{"formula": "C2/c BiO2(111) on C2/c Nb2O5(111)", "xc": "r²SCAN+rVV10 with HSE06 band edges", "VBO (BiO2 − Nb2O5) [eV]": 0.118, "CBO (BiO2 − Nb2O5) [eV]": -1.68}
{"formula": "Cu2HgGeS4(001)/GaAs(100)", "xc": "r²SCAN+rVV10 with HSE06 band edges", "VBO (Cu2HgGeS4 − GaAs) [eV]": -1.12, "CBO (Cu2HgGeS4 − GaAs) [eV]": -1.34}
{"formula": "BaCu2Se2(101)/BiF3(100)", "xc": "r²SCAN+rVV10 with HSE06 band edges", "VBO (BaCu2Se2 − BiF3) [eV]": 4.26}
{"formula": "RbCl(100)/Si(100), fit 4", "xc": "r²SCAN+rVV10 with HSE06 band edges", "VBO (RbCl − Si) [eV]": -4.07, "CBO (RbCl − Si) [eV]": 1.10}
{"formula": "R-3c AlF3(01-12) on P63mc CdS(11-20)", "xc": "r²SCAN+rVV10 with HSE06 band edges", "VBO (AlF3 − CdS) [eV]": -4.91, "CBO (AlF3 − CdS) [eV]": 3.64}
{"formula": "ScNbO4(010)/BaTe(100)", "xc": "r²SCAN+rVV10 with HSE06 band edges", "VBO (ScNbO4 − BaTe) [eV]": -3.20, "CBO (ScNbO4 − BaTe) [eV]": -0.104}
{"formula": "rhombohedral CuAlO2(01-12)/trigonal La2O3(0001)", "xc": "r²SCAN+rVV10 with HSE06 band edges", "VBO (CuAlO2 − La2O3) [eV]": 0.971, "CBO (CuAlO2 − La2O3) [eV]": -0.806}
{"formula": "Fm-3m Na2S(110) on Fd-3m Mg2GeO4(110)", "xc": "r²SCAN+rVV10 with HSE06 band edges", "VBO (Na2S − Mg2GeO4) [eV]": 1.56, "CBO (Na2S − Mg2GeO4) [eV]": -0.107}
{"formula": "Pnma MgB4(101) on I-42d AgInTe2(001)", "xc": "r²SCAN+rVV10 with HSE06 band edges", "VBO (MgB4 − AgInTe2) [eV]": 0.208, "CBO (MgB4 − AgInTe2) [eV]": 0.0846}
{"formula": "YPtSb(100)/KBr(100)", "xc": "r²SCAN+rVV10 with HSE06 band edges", "VBO (YPtSb − KBr) [eV]": 4.71, "CBO (YPtSb − KBr) [eV]": -0.161}
{"formula": "ZnIn2Se4(100)/GaAs(100), fit 2", "xc": "r²SCAN+rVV10 with HSE06 band edges", "VBO (ZnIn2Se4 − GaAs) [eV]": -0.712, "CBO (ZnIn2Se4 − GaAs) [eV]": -0.202}
{"formula": "P-3m1 SnSe2(0001) on P41212 TeO2(110)", "xc": "r²SCAN+rVV10 with HSE06 band edges", "VBO (SnSe2 − TeO2) [eV]": -0.258, "CBO (SnSe2 − TeO2) [eV]": -3.12}
{"formula": "NaH(100)/InSb(110)", "xc": "r²SCAN+rVV10 with HSE06 band edges", "VBO (NaH − InSb) [eV]": -2.14, "CBO (NaH − InSb) [eV]": 2.66}
{"formula": "ZnF2(110)/Ba5Sb4(100)", "xc": "r²SCAN+rVV10 with HSE06 band edges", "VBO (ZnF2 − Ba5Sb4) [eV]": -5.53, "CBO (ZnF2 − Ba5Sb4) [eV]": -0.0869}
{"formula": "YInO3(10-10)/SrSe(100)", "xc": "r²SCAN+rVV10 with HSE06 band edges", "VBO (YInO3 − SrSe) [eV]": -1.65, "CBO (YInO3 − SrSe) [eV]": -1.02}
{"formula": "P4/nmm BaZrN2(001) on F-43m AlSb(110)", "xc": "r²SCAN+rVV10 with HSE06 band edges", "VBO (BaZrN2 − AlSb) [eV]": 0.662, "CBO (BaZrN2 − AlSb) [eV]": 1.09}
{"formula": "KErTe2(10-14)/CdTe(110)", "xc": "r²SCAN+rVV10 with HSE06 band edges", "remark": "4f levels left out", "VBO (KErTe2 − CdTe) [eV]": 0.637, "CBO (KErTe2 − CdTe) [eV]": 0.992}
{"formula": "SrMg2N2(0001)/BaAgSb(0001)", "xc": "r²SCAN+rVV10 with HSE06 band edges", "VBO (SrMg2N2 − BaAgSb) [eV]": -2.10, "CBO (SrMg2N2 − BaAgSb) [eV]": 0.488}
{"formula": "Mg2GeO4(110)/ZnAl2O4(110)", "xc": "r²SCAN+rVV10 with HSE06 band edges", "VBO (Mg2GeO4 − ZnAl2O4) [eV]": -0.791, "CBO (Mg2GeO4 − ZnAl2O4) [eV]": -1.58}
{"formula": "Pm-3m KMgF3(100) on P-4m2 Ga2AsP(001) [zincblende (100)]", "xc": "r²SCAN+rVV10 with HSE06 band edges", "VBO (KMgF3 − Ga2AsP) [eV]": -4.87, "CBO (KMgF3 − Ga2AsP) [eV]": 3.17}
{"formula": "hexagonal BN(0001)/B(10-11)", "xc": "r²SCAN+rVV10 with HSE06 band edges", "VBO (BN − B) [eV]": -2.41, "CBO (BN − B) [eV]": 1.05}
{"formula": "I41/amd TaBO4(110) on I-42d AgGaSe2(110)", "xc": "r²SCAN+rVV10 with HSE06 band edges", "VBO (TaBO4 − AgGaSe2) [eV]": -3.32, "CBO (TaBO4 − AgGaSe2) [eV]": 0.581}
{"formula": "HfSe3(001)/Si(100), fit 2", "xc": "r²SCAN+rVV10 with HSE06 band edges", "VBO (HfSe3 − Si) [eV]": 0.148, "CBO (HfSe3 − Si) [eV]": -0.141}
{"formula": "F-43m CdS(110) on Fm-3m KI(110)", "xc": "r²SCAN+rVV10 with HSE06 band edges", "VBO (CdS − KI) [eV]": 0.743, "CBO (CdS − KI) [eV]": -1.86}